DFT results

The C_O–S_O center in monoclinic HfO2 (charge -1, spin 1/2, on the O site with 4 Hf at a mean 2.20 Å and the O site with 3 Hf at a mean 2.08 Å, about C1 symmetry, nucleus: Hf with 6 O at 2.09 to 2.21 Å and 1 S at 2.42 Å, 4.55 Å from the atom with the most spin) was studied in PBEsol on HSE06 geometries (remark: this charge is never the stable one), where its net spin on the atom (in its Voronoi cell) equals 0.043 electrons. Within DD-PBE0 on HSE06 geometries, C on Si's site next to Ga on Si's site in 4H-SiC (space group P63mc) (4H polytype, charge 0, spin 1/2, on the hexagonal site of Si and the quasi-cubic site of Si, about Cs symmetry, nucleus: Si with 4 C at 1.87 to 1.93 Å, 1.93 Å from the atom with the most spin, mean of 2 alike) is found to have a net spin on the atom (in its Voronoi cell) of 0.006 electrons.